Computed values

crystal; case; method; remark; result
(101) surface of α-cristobalite SiO2 with a single-silanol density of 4.9 nm⁻²; "etch step (*NH)(*O)2SiF + HF(g) + HF(g) → (*NH)(*O)SiF2 + *OH + HF(g) (HF breaking the Si-O back bond, with a second HF as the proton's relay; NH in place of one of the site's O neighbours), 1.63 nm² cell"; r2SCAN+rVV10; -; "highest occupied level of the slab relative to the vacuum level before reaction -7.45 eV; pre-reaction lowest unoccupied energy level of the slab with respect to vacuum -1.46 eV; dipole change Δμ per cell along the outward surface normal (TS minus starting surface) -0.28 e Å"
(100) silicon with a 2×1 dimer reconstruction and every dimer atom singly F-terminated; "etch step (*Si)CF3 + HF(g) → *SiF + CHF3(g) (HF breaking the last C-Si back bond; once the site has reacted with 2 F2; C in place of the reacting Si atom), 1.18 nm² cell"; r2SCAN+rVV10; "its k-points omit Γ, so the gap may be too wide; may include the relief of strain in an etched pit"; "E_HOMO of the reacted slab (E_vac = 0, any gas product removed) -6.84 eV; lowest unoccupied energy level of the slab relative to vacuum after the reaction step and removal of any gaseous product -5.28 eV"